According to detailed balance with unit sticking on optB88-vdW//rev-vdW-DF2, adsorbed SiF2 on Mo(111) (remark: the same calculation in rev-vdW-DF2 missed its lab check on binding energies) has a log10(kd/s⁻¹) for desorption at 200 °C of -12.8, a log10(kd/s⁻¹) for desorption at 300 °C of -7.6 and a log10(kd/s⁻¹) for desorption at 400 °C of -4.0.
According to detailed balance with unit sticking on optB88-vdW//rev-vdW-DF2, SiBr3I* on the Si-terminated hexagonal MoSi2(10-11) surface (remark: the same calculation in rev-vdW-DF2 missed its lab check on binding energies) has a log10(kd/s⁻¹) for desorption at 200 °C of 10.2, a log10(kd/s⁻¹) for desorption at 300 °C of 11.3 and a log10(kd/s⁻¹) for desorption at 400 °C of 12.1.
According to detailed balance with unit sticking on optB88-vdW//rev-vdW-DF2, HiPr-amd adsorbed on Si-terminated CoSi2(111) (HiPr-amd: N,N'-diisopropylacetamidine) (remark: the same calculation in rev-vdW-DF2 missed its lab check on binding energies) has a log10(kd/s⁻¹) for desorption at 200 °C of 2.4, a log10(kd/s⁻¹) for desorption at 300 °C of 5.3 and a log10(kd/s⁻¹) for desorption at 400 °C of 7.3.
At the detailed balance with unit sticking on RPBE//rev-vdW-DF2 level, adsorbed N2H4 on Ru(10-15) (remark: the same calculation in rev-vdW-DF2 missed its lab check on binding energies) shows a log10(kd/s⁻¹) for desorption at 200 °C of 5.0, a log10(kd/s⁻¹) for desorption at 300 °C of 7.0 and a log10(kd/s⁻¹) for desorption at 400 °C of 8.4.
At the detailed balance with unit sticking on rev-vdW-DF2 level, adsorbed SiHF3 on Rh(211) (remark: this method missed its lab check on binding energies; some starts fell apart, so it may be short-lived) shows a log10(kd/s⁻¹) for desorption at 200 °C of 13.3, a log10(kd/s⁻¹) for desorption at 300 °C of 13.5 and a log10(kd/s⁻¹) for desorption at 400 °C of 13.6.
According to detailed balance with unit sticking on optB88-vdW//rev-vdW-DF2, CH3C(CH3)NH adsorbed on Si-terminated Mo3Si(110) (remark: the same calculation in rev-vdW-DF2 missed its lab check on binding energies) has a log10(kd/s⁻¹) for desorption at 200 °C of 4.7, a log10(kd/s⁻¹) for desorption at 300 °C of 7.1 and a log10(kd/s⁻¹) for desorption at 400 °C of 8.8.
According to detailed balance with unit sticking on rev-vdW-DF2, CH3F adsorbed on Ni/Si-terminated NiSi(111) (remark: this method missed its lab check on binding energies) has a log10(kd/s⁻¹) for desorption at 200 °C of 12.0, a log10(kd/s⁻¹) for desorption at 300 °C of 12.2 and a log10(kd/s⁻¹) for desorption at 400 °C of 12.3.
At the detailed balance with unit sticking on optB88-vdW//rev-vdW-DF2 level, SiCl2F2 on Si-terminated Mo5Si3(110) (remark: the same calculation in rev-vdW-DF2 missed its lab check on binding energies) shows a log10(kd/s⁻¹) for desorption at 200 °C of 12.0, a log10(kd/s⁻¹) for desorption at 300 °C of 12.6 and a log10(kd/s⁻¹) for desorption at 400 °C of 13.0.
According to detailed balance with unit sticking on rev-vdW-DF2, the CH3NH2 adsorbate on the Al/Ir-terminated IrAl(110) facet (remark: this method missed its lab check on binding energies) has a log10(kd/s⁻¹) for desorption at 200 °C of 5.8, a log10(kd/s⁻¹) for desorption at 300 °C of 7.7 and a log10(kd/s⁻¹) for desorption at 400 °C of 9.0.
At the detailed balance with unit sticking on optB88-vdW//rev-vdW-DF2 level, CH3 adsorbed on Al-terminated RuAl(100) (remark: the same calculation in rev-vdW-DF2 missed its lab check on binding energies) shows a log10(kd/s⁻¹) for desorption at 200 °C of -8.7, a log10(kd/s⁻¹) for desorption at 300 °C of -4.5 and a log10(kd/s⁻¹) for desorption at 400 °C of -1.6.
At the detailed balance with unit sticking on r²SCAN+rVV10//rev-vdW-DF2 level, HCN adsorbed on Si-terminated ZrSi2(021) (axes c < a < b) (remark: the same calculation in rev-vdW-DF2 missed its lab check on binding energies) shows a log10(kd/s⁻¹) for desorption at 200 °C of -2.8, a log10(kd/s⁻¹) for desorption at 300 °C of 0.7 and a log10(kd/s⁻¹) for desorption at 400 °C of 3.1.
According to detailed balance with unit sticking on r²SCAN+rVV10//rev-vdW-DF2, SiI3CH3/C49-TiSi2(021) (Si-terminated, a < c < b) (remark: the same calculation in rev-vdW-DF2 missed its lab check on binding energies) has a log10(kd/s⁻¹) for desorption at 200 °C of 12.3, a log10(kd/s⁻¹) for desorption at 300 °C of 13.1 and a log10(kd/s⁻¹) for desorption at 400 °C of 13.6.